First-principles data

Compound	Space group	Case	Method	Remark	Result
Gd6AsO8	Cm	far pair	HSE06	doubtful: it includes the strain energy of another functional's geometry	defect–defect interaction energy (negative if attractive) -5.316 eV
InAlAsSb	P3m1	-	PBEsol	-	volume per atom 28.7 Å^3/atom
monoclinic BaCaAl₄O₈	Pm, No. 6	-	DD-r²SCANH	-	50th-percentile optical transition energy 15.42 eV
CrSeI	P21/m	sheet, 1 layer	r²SCAN	-	E_vac − E_CBM 4.50 eV
CaYIr	-	(110) film, about 7 Å thick, with Mg for the outermost Ca	PBEsol	-	DOS near E_F (about ±0.2 eV) 0.470 states/eV per atom
trigonal InGaTe	P3m1, No. 156	(112̄0) slab, 10.4 Å thick film	WC+SOC	-	E_vac − E_F 3.99 eV
Zr6CN2	P-31m	neutral N vacancy, 27-atom cell, from the pure elements	MACE-MPA-0 (machine-learned potential)	-	ΔE_f 4.16 eV
monoclinic PtTeCl₂	P2₁/m, No. 11	O dopant on a Cl site (1-fold site), 1 of 16 replaced	LDA	doubtful: the moment doesn't fit the electron count, so bands are partly filled on this k-mesh	M_tot per cell 0.833 μ_B; largest local spin magnetic moment μ_spin 0.166 μ_B